| crystal | symmetry | system | theory | cleavage energy [J/m²] |
|---|---|---|---|---|
| CrTe2I | C2/m, no. 12 | sheet, 2 ML | MACE-MPA-0+D3(BJ) (machine-learned potential) | 0.45 |